monoclinic Cu2GeS3 in Cc by r²SCANh -> volume per atom 18 Å³/atom
monoclinic AgMgGaSe$_3$ (silver magnesium gallium selenide) in Cm by DFT-r2SCAN -> volume per atom 25 Å³/atom
rhombohedral intermetallic Li$_2$Sr$_2$Ni$_{15}$ in R-3m by DFT-r2SCAN -> volume per atom 13 Å³/atom
rhombohedral Zr$_{12}$Nb$_4$C$_{15}$F in R3m, spin polarization neglected by DFT-r2SCAN -> volume per atom 13 Å³/atom
rhombohedral Bi$_8$Se$_9$ (bismuth selenide) in R-3m by r²SCAN+rVV10 -> volume per atom 30 Å³/atom
triclinic PdGe$_{15}$Te$_8$Se$_8$ in P1 by DFT-r2SCAN -> volume per atom 25 Å³/atom
cubic CuRh$_2$Te$_4$ (copper rhodium telluride) in Fd-3m by DFT-r2SCAN -> volume per atom 24 Å³/atom
rhombohedral TlSc$_4$Se$_3$ (thallium scandium selenide) in R-3m by DFT-r2SCAN -> volume per atom 22 Å³/atom
monoclinic Cu$_8$Ga$_7$SbO$_{16}$ in C2/m by r²SCANh -> volume per atom 11 Å³/atom
cubic ScNi$_2$Ge (scandium nickel germanide) in Fm-3m by DFT-r2SCAN -> volume per atom 13 Å³/atom
Ca3Cd3Ga8 in Immm by DFT-r2SCAN -> volume per atom 21 Å³/atom
orthorhombic intermetallic MgZr$_8$ in Cmcm by DFT-r2SCAN -> volume per atom 23 Å³/atom